Computed values

* cubic VSrO3, neutral O vacancy, O-rich: r²SCAN formation enthalpy 4.5 eV
* HfTeSe [#156], neutral Se vacancy, Se-rich: r²SCAN+rVV10 formation enthalpy 4.2 eV
* GaInO3 II, neutral O vacancy, O-rich: r²SCAN formation enthalpy 4.7 eV
* HfSr6O8 [#225], neutral O vacancy, O-rich: r²SCAN formation enthalpy 6.8 eV
* TmNaTe2 [#166], neutral Te vacancy, Te-rich: r²SCAN+rVV10 formation enthalpy 4.5 eV
* CdK2O2 [#60], neutral Cd vacancy, Cd-rich: r²SCAN formation enthalpy 4.2 eV
* ZrTi2O6 [P42/mnm], neutral Zr vacancy, Zr-rich: r²SCAN formation enthalpy 14.5 eV
* NbTa2Ti2C5 [#160], neutral C vacancy, C-rich: r²SCAN formation enthalpy 0.2 eV
* Bi2RhCa [#63], neutral Bi vacancy, Bi-rich: r²SCAN+rVV10 formation enthalpy 1.1 eV
* NbZr3C4 [#12], neutral C vacancy, C-rich: r²SCAN formation enthalpy 0.8 eV
* Zr2HfUC4 [#160], neutral C vacancy, C-rich: r²SCAN formation enthalpy 1.4 eV
* Bi3ScO6 [R-3], neutral Sc vacancy, Sc-rich: r²SCAN formation enthalpy 10.0 eV
* rock-salt yttrium nitride [#225], neutral N vacancy, N-rich: r²SCAN formation enthalpy 2.9 eV
* ordered HoGe0.25Si0.75 [#25], neutral Si vacancy, Si-rich: r²SCAN formation enthalpy 2.4 eV
* CaCu3Ga2Sb2O12 [Pn-3], neutral O vacancy, O-rich: r²SCAN formation enthalpy 3.8 eV
* CdBaS2 [#62], neutral S vacancy, S-rich: r²SCAN+rVV10 formation enthalpy 3.0 eV
* D022 Ga3Nb, neutral Nb vacancy, Nb-rich: r²SCAN formation enthalpy 1.8 eV
* FeNiLaCaO6 [#7], neutral O vacancy, O-rich: r²SCAN formation enthalpy 2.1 eV
* AlMg2AgSe4 [#31], neutral Se vacancy, Se-rich: r²SCAN formation enthalpy 3.4 eV
* Bi2SiO5 [Cmc21], neutral O vacancy, O-rich: r²SCAN formation enthalpy 3.8 eV
* arsenopyrite (iron arsenic sulfide), neutral As vacancy, As-rich: r²SCAN formation enthalpy 2.5 eV
* sulvanite-type copper tantalum sulfide, neutral Cu vacancy, Cu-rich: r²SCAN formation enthalpy 1.1 eV
* defect chalcopyrite zinc indium telluride, neutral Zn vacancy, Zn-rich: r²SCAN+rVV10 formation enthalpy 2.6 eV
* Rb4SiS4 [#137], neutral Si vacancy, Si-rich: r²SCAN+rVV10 formation enthalpy 5.1 eV
* Al2Zr5C3 [#166], neutral Al vacancy, Al-rich: r²SCAN formation enthalpy 2.3 eV
* K4HfO4 [P-1], neutral O vacancy, O-rich: r²SCAN formation enthalpy 5.7 eV
* L12 MnPt3 [Pm-3m], neutral Mn vacancy, Mn-rich: r²SCAN formation enthalpy 2.9 eV